DFT results

When rhombohedral AuBaInZn (space group R3m) is calculated with HSE12s, the lowest zone-center optical phonon frequency (negative if imaginary) is 57.47 1/cm.